orthorhombic BeHF in Pna2<sub>1</sub> / r2SCANh / volume per atom 10.2 Å³/atom